low-cristobalite SiO₂(101) (single-silanol coverage: 4.9 nm⁻²), band of the Si-O stretch of OH bonded to Si (mixed with the motion of the slab's own bonds; 2 modes per cell) at the reacting site after the step O-HfI3* + H2O → O-HfI2(OH)* + HI (earlier: HfI4 binds at O-H and loses I as HI), A_cell = 1.6 nm² | r²SCAN+rVV10 (remark: such values missed their lab check in r2SCAN+rVV10; the product may have lower forms) | ω_harm (lowest mode of the band): 961 cm-1 | maximum harmonic wavenumber among the band's modes: 985 cm-1 | harmonic infrared absorption frequency for surface-normal polarisation: 967 cm-1 | IR frequency in the harmonic approximation, with the E-field along the surface: 980 cm-1
initially bare TiN(100), with N replaced by O at 11.2 per nm², recoil ejection of TiO from the surface, kick along the outward normal to the group TiO as a whole with ligands that it shared with its neighbours, which has 4 Ti-O and 3 O-Ti bonds to the surface and whose Ti lies 0.88 Å below the highest atom, 0.71 nm² cell at 0 K, one trajectory after a recoil of 7.328 eV, the departing fragment being the kicked atoms with any ligands that hung on them, less any that have broken away | r²SCAN molecular dynamics | peak binding force on the escaping fragment: 3.76 eV/Å | rise of the departing fragment at the greatest force: 0.83 Å
Cl-terminated Si₀.₅Ge₀.₅(100)-(2×1) (one Cl per dimer atom), C atom (in C2H4; bonded to 2 H and C, and to Ge of the surface) of reacted C2H4 (inserted into a surface Ge-Si bond), coverage 0.82 × 10¹⁴ cm⁻² | HSE06 ΔSCF on r²SCAN+rVV10 geometries (remark: one random arrangement of the alloy; other products may be lower) | C 1s binding energy (referenced to the vacuum level of the adsorbate-free surface, calibrated to one measured line): 289.78 eV
(110)-oriented ZnF₂ surface, reaction Zn(dmae)* + F* + Hdmae(g) → Zn(dmae)2* + HF(g) (dmae = 2-dimethylaminoethoxide) at a top Zn atom (originally bonded to 5 F), A = 1.65 nm² per surface cell | rev-vdW-DF2//r²SCAN+rVV10 (remark: not checked against measurements; a state may be metastable) | ΔE_rxn for the ligand-uptake step: -0.51 eV
amorphous Al₂O₃ film on amorphous In₃GaZn₂O₈, O atom (bonded to 1 N at 1.39 Å and 2 Ga at 1.92 to 2.02 Å; bonded to the added N; 1.9 Å into the amorphous In3GaZn2O8 from the interface) at an O vacancy with added NH (charge +6; 0.6 Å into the amorphous In3GaZn2O8 from the interface) in a stack | PBEsol ΔSCF on HSE06 geometries (remark: atoms' shifts narrowly missed their lab check; one small model of the interface; includes a wider rearrangement of the stack; an unsure alignment; atoms move off their sites; the passivant doesn't stay bonded at the defect) | O 1s core-electron binding energy shift (ΔCEBE), zeroed at the interior average of the amorphous In₃GaZn₂O₈ film without the defect: 4.02 eV | initial-state component of the O 1s binding-energy shift, referenced to the average peak position inside the pristine a-In₃GaZn₂O₈: 3.34 eV | O 1s final-state shift, referenced to the mean peak position in the interior of the pristine amorphous In₃GaZn₂O₈: 0.68 eV
β-Si₃N₄(101̄0) with 4.5 NH₂/nm² and 4.5 NH/nm², band of the twist of NH2 bonded to Hf and Si (mixed with the wag of NH2 bonded to Hf and Si; one mode per cell) at the reacting site after the step N-H* + HfCl4 → N-HfCl3* + HCl, A_cell = 1.3 nm² | r²SCAN+rVV10 (remark: not checked against measurements; the product may have lower forms) | infrared band strength per cell for out-of-plane polarisation: 26 km/mol
O vacancy near the interface of amorphous SiO₂ on one-layer MoS₂, z = 7.5 Å into a-SiO₂ (z = 0 at interface 1), bonding neighbors: 2 Si | HSE06+D3(BJ) (remark: one site in one model; one charge is only metastable; includes a wider rearrangement of the stack; not converged with the cell's size; this method missed its lab check; includes rebonding) | 1D configuration coordinate offset ΔQ, charge states +2/0: 25.1 amu^½ Å
wurtzite GaN (P63mc), Mn on Ga's site next to P on N's site, charge +2, C3v symmetry, local vibrational mode: the 2nd highest of 2, 2-fold degenerate, in a phonon gap | DFT (r2SCAN) | fraction of the mode's kinetic energy localized on the defect's P atom: 0.75 | mode KE fraction on one Ga at 2.26 Å from defect P (max. of 3 values): 0.07 | fraction of the mode's kinetic energy on a Ga atom 2.26 Å from the defect's P atom (2nd largest fraction among 3 such atoms): 0.07 | fraction of the mode's kinetic energy on a Ga atom 2.26 Å from the defect's P atom (3rd largest fraction among 3 such atoms): 0.07
molybdenum nitride (MoN) (Pnma, no. 62), point defect Na_Mo | DFT (r2SCAN) (remark: not checked against measurements; the perfect host can distort, which makes this less sure) | solution energy of Na relative to bulk Na and bulk Mo: 0.76 eV
Ga₂O₃ in the amorphous phase, O atom (bonded to 2 Ga; to 3 Ga without the defect; 1.44 Å from the defect) at an O vacancy holding two H (charge +2; as one H on metal and a hydroxyl; the missing O was bonded to 3 Ga; nearest metals Ga at 1.8 Å, Ga at 1.8 Å, Ga at 2.3 Å, Ga at 2.9 Å and Ga at 3.3 Å) | HSE06 on r²SCAN geometries (remark: such values missed their lab check; a learned potential made the glass) | ¹⁷O quadrupolar coupling constant C_Q: -5.46 MHz
NH₂ on bare (unpassivated) zincblende ZnS(110), non-dissociative adsorption, θ = 0.82 nm⁻² | RPBE-D3//r²SCAN+rVV10 (remark: the same calculation in r2SCAN+rVV10 missed its lab check) | binding energy to the surface (negative if bound): -1.07 eV
Y/W co-substituted HfO₂ (monoclinic, P21/c) with cation fractions of 6.25% and 3.12%, respectively, cell and ions relaxed to zero stress, single Hf₂₉Y₂WO₆₄ SQS cell | DFT (LDA) (remark: not checked against measurements) | smallest pseudocubic lattice constant: 5.061 Å | intermediate axis length of the pseudocubic unit cell: 5.154 Å | largest of the three pseudocubic cell lengths: 5.222 Å
single Au atom adsorbed on monolayer 1T-HfS₂ | transition-state theory on rev-vdW-DF2 with r²SCAN+rVV10's prefactor (remark: the same calculation in r2SCAN+rVV10 missed its lab check on barriers) | hopping rate per path in the easiest direction at 25 °C: 2.3e+10 s⁻¹ | hopping rate per path in the easiest direction at 100 °C: 6.2e+10 s⁻¹
bare WC(0001), ending in W, ordered monolayer of the carboxylic acid C11H5F17O2 (R-COOH → RCOO* + ½ H2, R = 1H,1H,2H,2H-perfluorodecyl), areal density 2.28 nm⁻², 1-molecule supercell | BEEF-vdW on rev-vdW-DF2 geometries (remark: not checked against measurements) | substrate workfunction (WF) before SAM deposition: 5.11 eV
hydroxyl-terminated α-Al₂O₃(0001) at a bridging OH coverage of 15.3 nm⁻², C atom (in a molecule with no bond to the surface; bonded to O and 2 C; one of 6 alike) of intact adsorbed Ir(acac)3, coverage 0.73 × 10¹⁴ cm⁻² | PBEsol ΔSCF on r²SCAN+rVV10 geometries (remark: not checked against measurements) | core-level C 1s binding-energy shift (relative to C bonded to O and 2 C in gaseous Ir(acac)3): -0.51 eV
zincite (ZnO), Ga_Zn–Li_Zn complex, lowest-energy configuration for each charge state | hybrid DFT (HSE06) (remark: not checked against measurements) | relaxation volume in charge state 0: -3.8 Å³ | rate of change of formation energy with (001) in-plane biaxial tensile strain at charge 0: 37 meV/% | minimum ∂E_form/∂ε over orientations, uniaxial tension along [100] with lateral relaxation, charge state 0: 9 meV/% | maximum ∂E_form/∂ε over orientations, uniaxial tension along [100] with lateral relaxation, charge state 0: 11 meV/%